First-principles data

transition-state theory on optB88-vdW//r2SCAN+rVV10 predicts that the reaction N-H* + HfCl4 → N-HfCl3* + HCl at a full inhibitor layer of HCOOH (bound by HCOOH + NH2* → CHO2* + NH3; 4.3 per nm²) on amorphous Si₃N₄ with 4.3 NH₂ and 4.3 NH per 100 Å² of surface (cell footprint 1.16 nm², gas pressure set to 10 Pa) (remark: not checked against measurements; its edge-sharing tetrahedra may be unusually reactive; one patch of a glass that a learned potential made; the slab has a lower form; with estimated vibrations) has an Arrhenius activation energy at 250 °C, relative to the adsorbed state of 1.71 eV, a log10 of the first-order rate constant for reaction of the adsorbed species, in s⁻¹, at 250 °C of -3.3 and a log10 γ (γ = reaction probability per collision) at 250 °C of -5.2.
transition-state theory on rev-vdW-DF2//r2SCAN+rVV10 predicts that the reaction Ta(NMe2)5 → Ta(NMe2)4* + NMe2* (Ta(NMe2)5 = pentakis(dimethylamido)tantalum) on clean (110) facet of W (cell footprint 1.13 nm², gas pressure set to 10 Pa) (remark: this method missed its lab check on sticking probabilities; the adsorbed molecule has a nearly broken bond) has an Arrhenius activation energy at 250 °C, relative to the adsorbed state of 0.05 eV and a log10 of the first-order rate constant for reaction of the adsorbed species, in s⁻¹, at 250 °C of 11.9.
transition-state theory on r2SCAN+rVV10 predicts that the reaction Hf(NMe2)4 → C8H23HfN4* + H* (by C-H scission; Hf(NMe2)4 = tetrakis(dimethylamido)hafnium) at a full inhibitor layer of CF3COOH (bound by CF3COOH → C2O2F3* + ½ H2; 6.3 per nm²) on clean (0001) facet of Ru (cell footprint 1.57 nm², gas pressure set to 10 Pa) (remark: not checked against measurements; a higher saddle may lie on the way; other bonds change too; the adsorbed precursor is ionized, so this holds only at about one per cell; the inhibitors move aside, over an unknown barrier; with estimated vibrations) has an Arrhenius activation energy at 250 °C, relative to the adsorbed state of 2.62 eV, a log₁₀ of the Arrhenius prefactor for the surface reaction starting from the adsorbed state, in s⁻¹, at 250 °C of 8.6 and a log10 of the first-order rate constant for reaction of the adsorbed species, in s⁻¹, at 250 °C of -16.6.
transition-state theory on optB88-vdW//r2SCAN+rVV10 gives the reaction Ru(tmm)(CO)3 → Ru(tmm)(CO)2* + CO (Ru(tmm)(CO)3 = tricarbonyl(trimethylenemethane)ruthenium) at a full inhibitor layer of acetylacetone (enol) (bound by Hacac + OH* → C5H7O2* + H2O; 2.0 per nm²), less one molecule per cell, on non-crystalline TiO₂ with 4.1 surface OH groups per square nanometer (cell footprint 1.46 nm², gas pressure set to 10 Pa) (remark: not checked against measurements; from a constrained structure, not a true saddle; one patch of a glass that a learned potential made; with estimated vibrations) an Arrhenius activation energy at 250 °C, relative to the adsorbed state of 1.81 eV, a log10 of the first-order rate constant for reaction of the adsorbed species, in s⁻¹, at 250 °C of -4.7, a log10 of the rate constant of the reverse reaction in s⁻¹ at 250 °C of 6.2 and a log10 γ (γ = reaction probability per collision) at 250 °C of -14.0.
transition-state theory on rev-vdW-DF2//r2SCAN+rVV10 predicts that the reaction [C8H10O2Si]H* + RuO4 → [C8H10O2Si]ORuO2(OH)* at a full inhibitor layer of trimethoxy(phenyl)silane (bound by SiPh(OMe)3 + H* → SiC8H11O2* + CH4O; 2.1 per nm²) on non-crystalline SiO₂ with 4.1 surface OH groups per square nanometer (cell footprint 1.45 nm², gas pressure set to 10 Pa) (remark: not checked against measurements; one patch of a glass that a learned potential made; the slab has a lower form; with estimated vibrations) has an Arrhenius activation energy at 250 °C, relative to the adsorbed state of 0.64 eV, a log10 of the first-order rate constant for reaction of the adsorbed species, in s⁻¹, at 250 °C of 5.1, a log10 of the rate constant of the reverse reaction in s⁻¹ at 250 °C of -2.2 and a log10 γ (γ = reaction probability per collision) at 250 °C of -7.4.
transition-state theory on HSE06-D3(BJ)//r2SCAN+rVV10 predicts that the reaction MoO2Cl2 → MoO2Cl* + Cl* at a full inhibitor layer of butanethiol (bound by BuSH → C4H9S* + H*; 0.8 per nm²) on unpassivated a-HfO₂ slab without adsorbates (cell footprint 1.19 nm², gas pressure set to 10 Pa) (remark: not checked against measurements; an unconfirmed saddle; one patch of a glass that a learned potential made; with estimated vibrations) has an Arrhenius activation energy at 400 °C, relative to the adsorbed state of 1.15 eV, a log10 of the first-order rate constant for reaction of the adsorbed species, in s⁻¹, at 400 °C of 4.6, a log10 of the rate constant of the reverse reaction in s⁻¹ at 400 °C of 3.8 and a log10 of the forward rate per site in s⁻¹ at 400 °C, ignoring the reverse reaction of 4.0.
transition-state theory on ωB97M-V//r2SCAN+rVV10 predicts that the reaction O-H* + HfI4 → O-HfI3* + HI on amorphous Al2O3 with 7.2 OH per nm² (1.11 nm² cell, gas at 10 Pa) (remark: r2SCAN+rVV10 missed its lab check on sticking probabilities; a higher saddle may lie on the way; a lower path may exist; includes a surface proton's move; one patch of a glass that a learned potential made; other bonds change too; the slab has a lower form) has an Arrhenius activation energy at 250 °C, relative to the adsorbed state of 1.02 eV and a log10 of the first-order rate constant for reaction of the adsorbed species, in s⁻¹, at 250 °C of 2.6.
transition-state theory on optB88-vdW//r2SCAN+rVV10 predicts that the reaction Ru(EtCp)2 → C14H17Ru* + H* (by C-H scission, on the surface's metal atoms; Ru(EtCp)2 = bis(ethylcyclopentadienyl)ruthenium) at a full inhibitor layer of hexamethyldisilazane (bound by SiMe3(NHSiMe3) → Si2C6H18N* + ½ H2; 1.7 per nm²) on clean (100) surface of TiN (cell footprint 1.78 nm², gas pressure set to 10 Pa) (remark: not checked against measurements; its electronic state is in doubt; with estimated vibrations) has an Arrhenius activation energy at 250 °C, relative to the adsorbed state of 2.29 eV, a log10 of the first-order rate constant for reaction of the adsorbed species, in s⁻¹, at 250 °C of -8.6, a log10 of the rate constant of the reverse reaction in s⁻¹ at 250 °C of 7.4 and a log10 γ (γ = reaction probability per collision) at 250 °C of -15.9.
transition-state theory on r2SCAN+rVV10 predicts that the reaction [C4H9O3P]H* + MoCl5 → [C4H9O3P]MoCl4* + HCl at a full inhibitor layer of butylphosphonic acid (bound by BuPO3H2 + OH* → PC4H10O3* + H2O; 5.6 per nm²) on OH-covered Cu₂O(100) (5.6 bridging OH per nm²), a model for native Cu oxide (cell footprint 1.43 nm², gas pressure set to 10 Pa) (remark: not checked against measurements; from a constrained structure, not a true saddle; the adsorbed precursor is ionized, so this holds only at about one per cell; with estimated vibrations) has an Arrhenius activation energy at 400 °C, relative to the adsorbed state of 4.60 eV, a log₁₀ of the Arrhenius prefactor for the surface reaction starting from the adsorbed state, in s⁻¹, at 400 °C of 13.1 and a log10 of the first-order rate constant for reaction of the adsorbed species, in s⁻¹, at 400 °C of -21.3.
transition-state theory on rev-vdW-DF2//r2SCAN+rVV10 predicts that the reaction Mo(C6H6)2 → C12H11Mo* + H* (by C-H scission) at a full inhibitor layer of bis(dimethylamino)dimethylsilane (bound by SiMe2(NMe2)2 → SiC6H17N2* + ½ H2; 2.0 per nm²) on bare Mo(110) (1.54 nm² cell, gas at 10 Pa) (remark: not checked against measurements; an unconfirmed saddle; the inhibitors move aside, over an unknown barrier; with estimated vibrations) has an Arrhenius activation energy at 250 °C, relative to the adsorbed state of 1.68 eV, a log10 of the first-order rate constant for reaction of the adsorbed species, in s⁻¹, at 250 °C of -4.4 and a log10 of the rate constant of the reverse reaction in s⁻¹ at 250 °C of 6.9.
transition-state theory on rev-vdW-DF2//r2SCAN+rVV10 gives the reaction [C5H9O2]* + HfCl4 → Cl* + [C5H9O2]HfCl3* at a full inhibitor layer of pivalic acid (bound by tBuCOOH → C5H9O2* + ½ H2; 3.4 per nm²) on clean (111) facet of Cu (cell footprint 1.48 nm², gas pressure set to 10 Pa) (remark: not checked against measurements; from a constrained structure, not a true saddle; the top may be a constrained point on the way into the layer; with estimated vibrations) an Arrhenius activation energy at 250 °C, relative to the adsorbed state of 0.86 eV, a log10 of the first-order rate constant for reaction of the adsorbed species, in s⁻¹, at 250 °C of 5.3 and a log10 of the forward rate per site in s⁻¹ at 250 °C, ignoring the reverse reaction of -5.2.
transition-state theory on rev-vdW-DF2//r2SCAN+rVV10 gives the reaction Ru(tmm)(CO)3 → C7H5O3Ru* + H* (by C-H scission; Ru(tmm)(CO)3 = tricarbonyl(trimethylenemethane)ruthenium) at a full inhibitor layer of 3-hexyne (bound by hexyne → C6H9* + ½ H2; 3.4 per nm²), less one molecule per cell, on bare Co(0001) (1.47 nm² cell, gas at 10 Pa) (remark: not checked against measurements; an unconfirmed saddle; the reference layer relaxed to a lower form; with estimated vibrations) an Arrhenius activation energy at 250 °C, relative to the adsorbed state of 0.93 eV, a log10 of the first-order rate constant for reaction of the adsorbed species, in s⁻¹, at 250 °C of 4.1, a log10 of the rate constant of the reverse reaction in s⁻¹ at 250 °C of 10.0 and a log10 γ (γ = reaction probability per collision) at 250 °C of -5.7.
transition-state theory on rev-vdW-DF2//r2SCAN+rVV10 gives the reaction Si-H* + BCl3 → Si-Cl* + BHCl2 on H/Si(110) (1 H on each first-layer Si) (cell footprint 1.25 nm², gas pressure set to 10 Pa) (remark: this method missed its lab check on sticking probabilities) an Arrhenius activation energy at 250 °C, relative to the adsorbed state of 0.92 eV, a log10 of the first-order rate constant for reaction of the adsorbed species, in s⁻¹, at 250 °C of 2.6, a log10 of the rate constant of the reverse reaction in s⁻¹ at 250 °C of 1.1 and a log10 γ (γ = reaction probability per collision) at 250 °C of -11.1.